At the transition-state theory on r2SCAN+rVV10 level, the reaction RuCp2 → Ru(C5H5)* + C5H5* (RuCp2 = bis(cyclopentadienyl)ruthenium) on bare amorphous HfO2 substrate (1.19 nm² cell, gas at 10 Pa) (remark: this method missed its lab check on sticking probabilities; an approximate top, which may be no true saddle; one patch of a glass that a learned potential made) shows an Arrhenius activation energy of the reaction from the adsorbed state at 250 °C of 1.73 eV, a log10(A / s⁻¹) for the reaction from the adsorbed state at 250 °C of 13.0, a common logarithm of the forward reaction rate coefficient (per second, from the adsorbed state) at 250 °C of -3.7, a log10 of the rate constant of the reverse reaction in s⁻¹ at 250 °C of 0.0 and a log₁₀ of the forward reaction rate per surface site (s⁻¹) at 250 °C, back reaction ignored of -5.6.

At the transition-state theory on ωB97M-V//r2SCAN+rVV10 level, the reaction O-H* + RuCpEt(CO)2 → O-RuEt(CO)2* + CpH (RuCpEt(CO)2 = dicarbonyl(cyclopentadienyl)(ethyl)ruthenium) at a full inhibitor layer of acetic acid (bound by AcOH + OH* → C2H3O2* + H2O; 3.4 per nm²), less one molecule per cell, on amorphous SiO2 surface with an OH density of 4.1 nm⁻² (1.45 nm² cell, gas at 10 Pa) (remark: not checked against measurements; one patch of a glass that a learned potential made; the slab has a lower form; with estimated vibrations) shows an Arrhenius activation energy of the reaction from the adsorbed state at 250 °C of 1.79 eV, a common logarithm of the forward reaction rate coefficient (per second, from the adsorbed state) at 250 °C of -5.0, a log10 of the rate constant of the reverse reaction in s⁻¹ at 250 °C of 5.1, an Arrhenius desorption energy E_des of the gaseous product, T = 250 °C of 1.01 eV, a log10(k_des/s⁻¹) of the gaseous product at 250 °C of 6.9 and a log10 of the reactive uptake coefficient at 250 °C of -16.3.

According to transition-state theory on optB88-vdW//r2SCAN+rVV10, the reaction Ru(cymene)(chd) → Ru(cymene)* + chd (with further changes of bonds; Ru(cymene)(chd) = (1,3-cyclohexadiene)(p-cymene)ruthenium) on TiN(111), with a full layer of O in the places of the next N, and H on one O in three (0.93 nm² cell, gas at 10 Pa) (remark: r2SCAN+rVV10 missed its lab check on sticking probabilities; crowded by its periodic images; other bonds change too; with estimated vibrations) has an Arrhenius activation energy of the reaction from the adsorbed state at 250 °C of 1.79 eV, a common logarithm of the forward reaction rate coefficient (per second, from the adsorbed state) at 250 °C of -3.2, a log10 of the rate constant of the reverse reaction in s⁻¹ at 250 °C of 6.6 and a log10 of the reactive uptake coefficient at 250 °C of -8.3.